formula	space group	system	theory	remark	γ_surf [J m-2]
AgAl5(10-10) slab	P-3m1	d_slab = 7.4 Å	PBEsol	-	1.0
BaIrGe(001) slab	P213	d_slab = 10.1 Å	HSE06	doubtful: it includes the strain energy of another functional's geometry	0.8
Pb4CdS5(001) slab	I4/m	d_slab = 5.9 Å	PBEsol	-	0.2
Hf4IrAs(101) slab	P4/mcc	d_slab = 4.2 Å	r2SCAN	-	1.8
Zr2N	I41/amd	(101) surface, 8.1 Å film	PBEsol	-	2.3
NiVO4(001) slab	C2/m	d_slab = 12.0 Å	r2SCAN+rVV10	doubtful: it includes the strain energy of another functional's geometry	0.6
LaFe2Si	R-3m	(11-20) surface, 6.1 Å film	r2SCAN	-	1.5
Y5Sc4In4(101) slab	I4/m	d_slab = 4.4 Å	vdW-DF3-opt1	doubtful: it includes the strain energy of another functional's geometry	1.3
PbO2(100) slab	Pnma	d_slab = 12.2 Å	HSEsol+SOC	doubtful: it includes the strain energy of another functional's geometry	0.6
NiAu4Zn3(110) slab	P4/mmm	d_slab = 8.8 Å	HSE06	doubtful: it includes the strain energy of another functional's geometry	0.9
Ag2HgGeSe2Te2	Fmm2	(110) surface, 9.2 Å film	LDA	doubtful: it includes the strain energy of another functional's geometry	0.5
Pt6Cu5As	Immm	(001) surface, 5.9 Å film	SevenNet-0 (machine-learned potential)	-	1.9
CaAg2GeSi(100) slab	I4mm	d_slab = 6.4 Å	r2SCAN	-	1.1
beta-RbCrCl3(100) slab	-	d_slab = 12.0 Å	PET-OMat-S (machine-learned potential)	not the ground state	0.1
Pt3Ag2(10-10) slab	P-3m1	d_slab = 9.5 Å	EAM (force field)	-	2.0
Ca2Cu2Ga(100) slab	Immm	d_slab = 4.2 Å	PBEsol	-	1.0
Ca4La2As3O2(101) slab	I4/mmm	d_slab = 8.9 Å	HSE06	doubtful: it includes the strain energy of another functional's geometry	0.8
TaRh2Al(110) slab	P4/mmm	d_slab = 6.1 Å	r2SCAN+SOC	-	2.5
Ca3Ag3As2Sb	P-62m	(10-10) surface, 12.5 Å film	HSE06	doubtful: it includes the strain energy of another functional's geometry	0.9
Mg6Rh2Pd(10-10) slab	P-3m1	d_slab = 7.8 Å	PET-OMAD-S (machine-learned potential)	-	1.3
TaRh2(100) slab	Cmmm	d_slab = 7.8 Å	LDA	doubtful: it includes the strain energy of another functional's geometry	3.3
SrSbS2I	P21/m	(110) surface, 8.4 Å film	PBEsol	doubtful: the cells may differ in a second way, such as a distortion that only some of them made, so their differences needn't come from the stated change	0.2
Ba2AuCu(010) slab	Amm2	d_slab = 9.1 Å	HSE06	doubtful: it includes the strain energy of another functional's geometry	0.5
CaAg2Ga(100) slab	Pnma	d_slab = 7.7 Å	LDA	doubtful: it includes the strain energy of another functional's geometry	1.1